Task: estimate the ωB97X-D3(BJ) result for gaseous NbF5(PMe3)⁻ (doublet, anion of: pentafluoro(trimethylphosphine)niobium).
Answer: highest Hirshfeld atomic spin density on any F atom 0.06 and Hirshfeld spin population on the PMe3 ligand 0.06